DFT results

At the DD-PBE0 level, O-site Cl in amorphous Ga-Zn mixed oxide ([Ga]:[Zn] = 1:1) (site: O, original bonds: O–Ga 1.85 Å, O–Ga 1.89 Å, O–Zn 1.97 Å) (remark: a learned potential made the glass; not checked against measurements; one site in one model) shows an energy of the oxygen vacancy filling reaction with half a molecule of Cl₂ (defect charge 0 unfilled and +1 filled, Fermi level at the conduction band minimum, negative if favoured) of -1.11 eV and an energy of the oxygen vacancy filling reaction with half a molecule of Cl₂ (defect charge +2 unfilled and +1 filled, Fermi level at the conduction band minimum, negative if favoured) of -2.45 eV.